First-principles data

compound, space group, case, functional, result
AlN (aluminium nitride), -, "N-site vacancy neighboring a Ga substitutional on Al, charge 0, spin 1/2, about C1 symmetry", r2SCAN on HSE06 geometries, spin population summed over all Al atoms 0.41 electrons; spin population summed over all Ga atoms 0.27 electrons; spin population summed over all N atoms 0.32 electrons
alpha-Al2O3, R-3c, "C on Al's site next to C on O's site, charge 0, spin 1/2, about C1 symmetry", DD-PBE0 on HSE06 geometries, spin population summed over all Al atoms 0.09 electrons; spin population summed over all C atoms 0.71 electrons; spin population summed over all O atoms 0.20 electrons